formula & system & method & remark & Bader charge of the reacting Br atom at the transition state [e] \\
\hline
Pd(111) with 1.0 Br per nm² on its terrace & etch step *PdBr + *Br → PdBr2(g) (the Pd is an adatom, and takes Br from the terrace), 1.05 nm² cell & r²SCAN+rVV10 & r2SCAN+rVV10's magnetism here may be an artefact; the saddle may be that of another motion & -0.29 \\